Simulation summary

* CuInSn2O6 (Pmm2), +2.4% uniaxial strain along [001], other dimensions held: HSE03 largest spin moment on one atom 0.130 μB
* EuSrVO4 (I4mm), +1% uniaxial strain along [100]: GGA-PBEsol largest spin moment on one atom 6.416 μB, energy relative to the unstrained cell 0.849 meV/atom, uniaxial stress, positive in tension 2.305 GPa
* ordered Cd2MnSe1.5Te1.5 (Pm): HSE largest spin moment on one atom 4.510 μB
* Ba2NiWO6 (Fm-3m): GGA-PBEsol largest spin moment on one atom 1.582 μB [observed: ordered moment = 2.3 μB (perovskite, for Ni, neutron diffraction)]
* CuFeCl4 (Cmmm): GGA-PBEsol (remark: doubtful) largest spin moment on one atom 3.595 μB
* In2MnF4 (I4/mmm): HSE largest spin moment on one atom 4.255 μB
* FePt3Ni2 (Pmmm): GGA-PBEsol largest spin moment on one atom 3.040 μB
* ZnMn3O7 (R-3): r²SCAN largest spin moment on one atom 2.940 μB